r²SCAN+U predicts that rhombohedral NaBe2CrO4 (R-3m, rhombohedral) has an atomic volume of 9 Å³ per atom.

r²SCAN+rVV10 predicts that trigonal Cr3Si11O16Se9 (P-3m1, trigonal) has a calculated dE_g/d ln V of -0.34 eV, a pressure coefficient of the energy gap (dE_g/dp) of 11.8 meV per GPa, a calculated direct-gap volume deformation potential a_V of -0.05 eV and a relative increase in magnetic moments upon 1% volume expansion of 0.14 %.

PBE predicts that orthorhombic Ti3OS (Cmcm, orthorhombic) has a shear modulus μ of 88 GPa and a modulus of elasticity of 226 GPa.

a learned potential, which relaxed it where DFT didn't predicts that triclinic Cs3NiO6 (P-1, triclinic) has a relaxed volume (MLIP only) of 22.43 Å³ per atom, a formation energy after relaxation with a machine-learned potential only of -1.090 eV/atom and a MLIP E_hull (MLIP-relaxed structure) of 28 meV/atom.

PBEsol predicts that KHgAu(CN)3 (C2/m) has a formation energy per atom of 0.2 eV/atom.

r2SCAN predicts that orthorhombic HfPtCu (Cmcm, orthorhombic) has a density of 14.72 g/cm3, an energy relative to the most stable decomposition products of -2 meV/atom, a cohesive energy E_c of 6.14 eV/atom and a density of states at the Fermi level of 0.36 per eV per atom.

PBE gives cubic sodium ferrate(VI) (Fd-3m, cubic) a density of 3.06 g/cm3, an energy relative to the most stable decomposition products of 62 meV/atom and a cohesive energy E_c of 4.13 eV/atom.

r2SCAN predicts that monoclinic SrCdOsO5 (C2/c, monoclinic) has a maximum local moment m_max of 0.77 μ_B, a magnetization of 0.00 T and a ferromagnetic stabilization energy relative to the lowest competing magnetic order of -51.8 meV per magnetic atom.

r2SCAN gives monoclinic U3P3S (C2, monoclinic) an atomic volume of 21 Å³ per atom.

r2SCAN predicts that ScAg2Si2 (I4/mmm) (no spin) has an atomic volume of 17 Å³ per atom.

r2SCAN predicts that tetragonal VFe5Si2 (P4/mmm, tetragonal) has a formation energy per atom of -0.3 eV/atom.

r2SCAN predicts that tetragonal Mn4Zn3Ga (P4/mmm, tetragonal) has an atomic volume of 14 Å³ per atom.

r²SCAN+rVV10 predicts that triclinic Ba3Sb2Te6 (P-1, triclinic) has a calculated lowest direct bandgap of 1.68 eV.

r2SCAN predicts that tetragonal BaMgNH (P4/nmm, tetragonal) has an atomic volume of 17 Å³ per atom.

r²SCAN+rVV10 gives RbNi6O11 (P31m) a density of 4.62 g/cm3 and a cohesive energy E_c of 4.47 eV/atom.

r2SCAN predicts that tetragonal Li2SrAs2 (I4/mmm, tetragonal) has a density of 4.07 g/cm3, an energy relative to the most stable decomposition products of -15 meV/atom and a cohesive energy E_c of 3.13 eV/atom.

HSEsol gives orthorhombic Ag2CdSI2 (Cmc21, orthorhombic) a formation energy per atom of -0.5 eV/atom.

r2SCAN predicts that LiCuGaSe3 (Cc) has a formation energy per atom of -0.7 eV/atom.

r2SCAN predicts that monoclinic Th4Mn6Ge4C3 (C2/m, monoclinic) has a formation energy per atom of -0.5 eV/atom.

r2SCAN gives monoclinic Mg2Ga2O5 (C2/m, monoclinic) a formation energy per atom of -2.5 eV/atom.

PBE predicts that hexagonal LiNiAs (P63/mmc, hexagonal) has a density of 5.36 g/cm3, an energy relative to the most stable decomposition products of 47 meV/atom, a cohesive energy E_c of 3.58 eV/atom and a density of states at the Fermi level of 0.43 per eV per atom.

r2SCAN gives hexagonal GdBe4B (P6/mmm, hexagonal) an atomic volume of 11 Å³ per atom.

PBE gives orthorhombic Na2AuSb (Cmcm, orthorhombic) a formation energy per atom of -0.5 eV/atom.

r2SCAN gives tetragonal RbMnI3 (I4/mcm, tetragonal) a density of 4.55 g/cm3 and a cohesive energy E_c of 2.71 eV/atom.

HSEsol predicts that CsAg2Sc3Te6 (C2/m) has a calculated lowest direct bandgap of 1.25 eV, a density of 5.66 g/cm3 and an energy relative to the most stable decomposition products of -4 meV/atom.

HSE06 predicts that monoclinic CsLaTiO4 (P21/m, monoclinic) has an atomic volume of 22 Å³ per atom.

r²SCAN+rVV10 predicts that Be4Si2O7(OH)2·H2O (Imm2) has a formation energy per atom of -2.4 eV/atom.

r2SCAN predicts that Li3CoO3 (P1) has a formation energy per atom of -1.8 eV/atom.

HSE06 gives LuY2O4F (R-3m) a formation energy per atom of -3.7 eV/atom.

RPBE against the same mixture gives Li4Ni3GaGe2 (R3m) (compare: mixture) a RPBE formation energy with respect to the mixture of competing phases of 22 meV/atom.

r²SCAN+rVV10 gives cubic Rb3BiSe3 (P213, cubic) a formation energy per atom of -1.1 eV/atom.

r²SCAN+rVV10 predicts that orthorhombic HoSnBi (Cmcm, orthorhombic) (remark: 4f moments left out) has a magnetization M of 0.0 Bohr magnetons per atom.